- InNb4C2Se (P-6m2, hexagonal): DFT-PBEsol volume 14.9 Å³ per atom
- ZrPt7 (Fm-3m): DFT (r2SCAN) volume 15.8 Å³ per atom
- stannite-type CdCu2GeTe4, 1.5 GPa: r²SCAN+rVV10 volume 27.5 Å³ per atom
- Al4NP2As (Pmm2, orthorhombic), +0.5% uniaxial strain parallel to [001]: DFT (LDA) volume 17.5 Å³ per atom
- ordered AlP0.5As0.5 (P3m1, trigonal), -1.5% uniaxial strain parallel to [0001]: DFT (r2SCAN) volume 21.4 Å³ per atom
- TaMo2Si3 (Amm2, orthorhombic): WC volume 14.6 Å³ per atom
- Cd2SO (P-4m2, tetragonal): PET-OMat-S (machine-learned potential) volume 21.2 Å³ per atom
- ThCdNAs (R-3m), -0.75% uniaxial strain along [11-20]: DFT-PBEsol volume 20.2 Å³ per atom